First-principles data

compound & symmetry & case & theory & remark & result & lab value \\
\hline
AgMg2InS4 & Pmn21 & - & DD-RSH-CAM with spin-orbit coupling & - & offset of the lowest direct gap above the band gap calculated with DD-RSH-CAM 0.00 eV & - \\
gamma-yttrium disilicate & - & interstitial K atom & r2SCAN, against HSE06's band edges & - & donor energy level below the bottom of the conduction band 1.73 eV; distance of the deepest charge transition level from the closer band edge 1.73 eV & - \\
BaPt$_{2}$Ga$_{3}$ & Cmcm, #63 & neutral Ga-site vacancy & DFT (r2SCAN) & - & total magnetic moment difference (cell with one vacancy minus perfect cell) 0.00 μB & - \\
SrCu$_{2}$GeSe$_{4}$ & Ama2, #40 & - & DFT (r2SCAN) & - & bulk modulus B$_{0}$ 47 GPa & - \\
Ti$_{4}$Ta$_{2}$Ge$_{5}$ & Ibam, #72 & - & DFT (r2SCAN) & - & volume 16.2 A^3/atom & - \\
Ti$_{3}$Cu & P4/mmm, #123 & - & DFT (r2SCAN) & - & ΔE$_{f}$ -0.05 eV/atom & - \\
P2-NaCoO2 & P63/mmc & (10-11) surface, no spin & DFT (r2SCAN) & may be polar & γ$_{surf}$ 1.62 J m⁻² & - \\
Ga$_{4}$SnSb$_{2}$Se & I-42m, #121 & - & hybrid DFT (HSE06) & - & calculated E$_{gap}$ 0.58 eV & - \\
DySbTe$_{3}$ & R3m, #160 & - & an optimally tuned hybrid (PBE-based) & 4f levels left out & calculated energy difference ΔE$_{g}$ between the smallest direct and fundamental band gaps using the optimally tuned (OT) hybrid 0.16 eV; short-range HFX fraction α$_{SR}$ (tuned) 30.0 %; ⟨r²⟩ − ⟨r⟩² of the Wannier function used for tuning 3.83 Å² & - \\
hafnium titanate & P2$_{1}$2$_{1}$2, #18 & - & DD-r2SCANH with spin-orbit coupling & - & calculated E$_{gap}$ 4.75 eV & HfTiO4 (orthorhombic, Pbcn): optical gap = 3.42 eV (film, as deposited, indirect allowed transition, XPS Hf:Ti 0.48:0.52, optical absorption) \\
Ca$_{4}$LaTe$_{5}$ & I4/mmm, #139 & - & r2SCAN+rVV10, at 300 K with vibrations & - & r2SCAN volume at 300 K including vibrational effects 32.76 A^3/atom & - \\
NbVP & Pnma, #62 & (210) facet & RPBE & - & RPBE adsorption energy of O -1.933 eV & - \\
Mn$_{5}$Co$_{6}$Ge & P-3m1, #164 & - & DFT (r2SCAN) & - & ΔE$_{f}$ -0.17 eV/atom & - \\
Zr4CoPd & P4/mcc & (100) surface, no spin & DFT (r2SCAN) & - & γ$_{surf}$ 1.56 J m⁻² & - \\
NiFeV$_{4}$O$_{12}$ & C2, #5 & (100) facet & DFT (r2SCAN) & - & γ$_{surf}$ 0.58 J m⁻² & - \\
Y5Zr3N8 & R-3m & interstitial Se & DFT (r2SCAN) & with one N atom pushed out of its site, with the framework broken & interstitial selenium binding energy -4.27 eV & - \\
Mg2HgTe3 & Cc & interstitial Na & the study of a defect (r2SCAN+rVV10, against HSE06's band edges) & - & defect formation energy for a midgap Fermi level, minimized over the allowed atomic chemical potentials 0.50 eV; interstitial formation energy at mid-gap (elemental reference) -1.05 eV & - \\
CoNbTe2 & P21/c & - & r2SCAN+rVV10 & - & mass density 7.42 g/cc; E$_{compound}$ − E$_{competing}$ phases 76 meV atom⁻¹; cohesive energy (E$_{coh}$) 4.57 eV/atom; density of states at the Fermi level 0.47 per eV per atom & - \\
Ti$_{7}$V$_{16}$SiO$_{56}$ & R-3, #148 & - & hybrid DFT (HSE06) & - & calculated E$_{gap}$ 3.40 eV & - \\
nitronium tetranitratoaurate & P2$_{1}$/c, #14 & (011) facet & r2SCAN+rVV10 & - & γ$_{surf}$ 0.26 J m⁻² & - \\
Sc4CoNi2 & R-3m & (0001) surface & DFT (r2SCAN) & - & r2SCAN-calculated fluorine adsorption energy ΔE_F -2.345 eV & - \\
KGaTe$_{2}$ & I-42d, #122 & (110) facet & the study of adsorption in HSE06 (starting from r2SCAN's structures) & - & energy of adsorption of CO from the Heyd–Scuseria–Ernzerhof (HSE06) functional -0.12 eV & - \\
BiGaO$_{3}$ & R3c, #161 & - & DFT (r2SCAN) & - & mass density 8.92 g/cc; E$_{compound}$ − E$_{competing}$ phases 48 meV atom⁻¹; cohesive energy (E$_{coh}$) 4.35 eV/atom & - \\
Ti$_{3}$GeC$_{2}$ MAX phase & - & (10-11) facet & r2SCAN+rVV10 & - & γ$_{surf}$ 2.52 J m⁻² & - \\